Calculated properties

PbSnI4 (space group Pmm2) was studied in r2SCAN+rVV10, where its net magnetic moment μ equals 0.00 μ_B/atom.
SrCa2I6 (space group P-31m) was studied in r2SCAN+rVV10, where its net magnetic moment μ equals 0.00 μ_B/atom.